Simulation summary

cubic Ni (space group Fm-3m), [011] step on the (100) surface, unreconstructed, one layer high, from the vicinal (3 -1 1) surface with terraces 3.7 Å wide | LDA on rescaled PBEsol geometries (remark: the same calculation in r2SCAN+rVV10 missed its lab check) | step formation energy E_step per unit cell along the step: 229 meV | step formation energy β per unit length: 94.5 meV/Å
Co (space group P63/mmc), close-packed steps (A and B in turn) on the (0001) surface, unreconstructed, one layer high, from the vicinal (0 1 -1 10) surface with terraces 10.6 Å wide, mean of two alternating steps | LDA on rescaled PBEsol geometries (remark: the same calculation in r2SCAN+rVV10 missed its lab check) | step formation energy E_step per unit cell along the step: 505 meV | step formation energy β per unit length: 207.6 meV/Å